Calculated properties

With PBEsol, we obtain for KAlSbH [R3m] (-2% biaxial strain in the (0001) plane) a total energy per atom referenced to zero strain of 5.743 meV per atom and an avg. in-plane stress (+ = tension) of -1.806 GPa. With HISS, we obtain for NbAs [I41md] (-1% biaxial strain in the (110) plane) a total energy per atom referenced to zero strain of 4.891 meV per atom and an avg. in-plane stress (+ = tension) of -4.679 GPa. Calculations on CdHgMgTe4Zn [Cm, No. 8] (-3% biaxial strain parallel to (010)) with GAM yield a total energy per atom referenced to zero strain of 11.56 meV per atom and an avg. in-plane stress (+ = tension) of -1.580 GPa. Calculations on Rh2ZnIn [P4/mmm] (-2% biaxial strain in the (110) plane) with PET-OMat-S (machine-learned potential) yield a total energy per atom referenced to zero strain of 11.97 meV per atom and an avg. in-plane stress (+ = tension) of -6.575 GPa. Calculations on AlB4N5 [R3m, No. 160] (+1% (0001) biaxial strain, out-of-plane dimension fixed) with r2SCAN yield a total energy per atom referenced to zero strain of 3.204 meV per atom and an avg. in-plane stress (+ = tension) of 8.110 GPa. Calculations on Hg4SSeTe2 [I-42m, No. 121] (uniaxial [110] strain of -1.2%) with Stillinger-Weber (force field) yield a total energy per atom referenced to zero strain of 0.572 meV per atom and a uniaxial stress (+ tensile, − compressive) of -0.491 GPa. Calculations on powellite (calcium molybdate) (+0.5% biaxial strain parallel to (110)) with PBEsol yield a total energy per atom referenced to zero strain of 0.260 meV per atom and an avg. in-plane stress (+ = tension) of 0.652 GPa. With r2SCAN, we obtain for gamma-tellurium dioxide (uniaxial [100] strain of -1.2%) a total energy per atom referenced to zero strain of 0.430 meV per atom and a uniaxial stress (+ tensile, − compressive) of -0.713 GPa. Calculations on AsGa2InP2 [I-4m2, No. 119] (+1.2% biaxial strain parallel to (001)) with r2SCAN yield a total energy per atom referenced to zero strain of 2.283 meV per atom and an avg. in-plane stress (+ = tension) of 1.377 GPa. Calculations on ClH2HgN [Pmma, No. 51] (uniaxial [010] strain of +0.5%) with r²SCAN+rVV10 yield a total energy per atom referenced to zero strain of 0.015 meV per atom and a uniaxial stress (+ tensile, − compressive) of 0.085 GPa. Calculations on Al2As3Ga2Sb [Pmm2, No. 25] (+1.5% biaxial strain parallel to (001)) with GFN1-xTB (tight binding) yield a total energy per atom referenced to zero strain of 2.360 meV per atom and an avg. in-plane stress (+ = tension) of 1.023 GPa. With LDA, we obtain for SnGeSeTe [P21/m] (+2% uniaxial strain along [010]) a total energy per atom referenced to zero strain of 1.912 meV per atom and a uniaxial stress (+ tensile, − compressive) of 1.147 GPa. With r2SCAN, we obtain for WSnO4 [Pnna] (+0.5% biaxial strain in the (001) plane) a total energy per atom referenced to zero strain of 0.343 meV per atom and an avg. in-plane stress (+ = tension) of 0.804 GPa. Calculations on the barium gold phosphide Ba2AuP [Fm-3m, No. 225] (-0.75% biaxial strain parallel to (111)) with PBEsol+D3 yield a total energy per atom referenced to zero strain of 0.846 meV per atom and an avg. in-plane stress (+ = tension) of -0.624 GPa. With rVV10, we obtain for BP [P-6m2] (-3% uniaxial strain along [1-100], other dimensions held) a total energy per atom referenced to zero strain of 19.22 meV per atom and a uniaxial stress (+ tensile, − compressive) of -12.59 GPa. With AM05, we obtain for wurtzite GaN [P63mc] (+2% biaxial strain in the (11-20) plane) a total energy per atom referenced to zero strain of 10.36 meV per atom and an avg. in-plane stress (+ = tension) of 7.486 GPa. With MACE-MPA-0+D3(BJ) (machine-learned potential), we obtain for PdF4 [Fdd2] (+0.8% biaxial strain in the (001) plane) a total energy per atom referenced to zero strain of 0.420 meV per atom and an avg. in-plane stress (+ = tension) of 0.615 GPa. With MACE-MPA-0+D3(BJ) (machine-learned potential), we obtain for O9Se4 [R-3, No. 148] (-3% biaxial strain parallel to (0001)) a total energy per atom referenced to zero strain of 8.906 meV per atom and an avg. in-plane stress (+ = tension) of -3.830 GPa. Calculations on intermetallic LiZrPtIn [F-43m, No. 216] (+2% biaxial strain parallel to (001)) with vdW-DF3-opt2 yield a total energy per atom referenced to zero strain of 6.640 meV per atom and an avg. in-plane stress (+ = tension) of 3.155 GPa. With BEEF-vdW, we obtain for Rb2ZnGeSe4 [I-42m] (-3% biaxial strain in the (100) plane, other dimensions held) a total energy per atom referenced to zero strain of 10.68 meV per atom and an avg. in-plane stress (+ = tension) of -1.947 GPa. With r2SCAN, we obtain for Mg3BN3 (magnesium boron nitride) [P4/mmm, No. 123] (+1% biaxial strain parallel to (001)) a total energy per atom referenced to zero strain of 1.729 meV per atom and an avg. in-plane stress (+ = tension) of 2.811 GPa. Calculations on ScVO4 (scandium vanadate) [P2/c, No. 13] (-2.4% strain along [010], no Poisson relaxation) with PBEsol yield a total energy per atom referenced to zero strain of 3.755 meV per atom and a uniaxial stress (+ tensile, − compressive) of -5.266 GPa. With LDA, we obtain for diamond (carbon) (applied [110]–[001] shear of +1.5%) a total energy per atom referenced to zero strain of 2.282 meV per atom and a σ_shear of 8.788 GPa. Calculations on orthorhombic potassium cyanide [Pmmn, No. 59] (applied [001]–[100] shear of +4.5%) with PET-OMat-S+D3(BJ) (machine-learned potential) yield a total energy per atom referenced to zero strain of 0.851 meV per atom and a σ_shear of 0.283 GPa. Calculations on the potassium thallium tantalum oxide KTl2TaO4 [Cm, No. 8] (-0.5% biaxial strain parallel to (001)) with r2SCAN yield a total energy per atom referenced to zero strain of 0.183 meV per atom and an avg. in-plane stress (+ = tension) of -0.278 GPa. With r2SCAN, we obtain for wurtzite zinc sulphide (applied [0001]–[1-100] shear of +2.25%) a total energy per atom referenced to zero strain of 0.915 meV per atom and a σ_shear of 0.665 GPa. Calculations on ilmenite-type magnesium metatitanate (+2% biaxial strain parallel to (11-20)) with PBEsol yield a total energy per atom referenced to zero strain of 7.436 meV per atom and an avg. in-plane stress (+ = tension) of 5.677 GPa. Calculations on PtS (platinum monosulfide) [P42/mmc, No. 131] (+2% strain along [100], no Poisson relaxation) with GFN1-xTB (tight binding) yield a total energy per atom referenced to zero strain of 3.221 meV per atom and a uniaxial stress (+ tensile, − compressive) of 2.716 GPa. Calculations on At2Cl2Cs2Pb [I4/mmm, No. 139] (uniaxial [110] strain of -1%) with LDA yield a total energy per atom referenced to zero strain of 0.342 meV per atom and a uniaxial stress (+ tensile, − compressive) of -0.267 GPa. With MACE-MPA-0 (machine-learned potential), we obtain for the barium bismuth aluminum oxide BaBi2Al2O7 [R32, No. 155] (-0.75% biaxial strain parallel to (0001)) a total energy per atom referenced to zero strain of 0.814 meV per atom and an avg. in-plane stress (+ = tension) of -0.933 GPa. Calculations on B5N3PAs [Imm2] (+1.5% shear strain between [001] and [100]) with r²SCAN+SOC yield a total energy per atom referenced to zero strain of 1.450 meV per atom and a σ_shear of 3.720 GPa. With GFN1-xTB (tight binding), we obtain for the gallium aluminum phosphide GaAl2P3 [P3m1, No. 156] (-1.2% biaxial strain parallel to (0001)) a total energy per atom referenced to zero strain of 2.840 meV per atom and an avg. in-plane stress (+ = tension) of -1.833 GPa.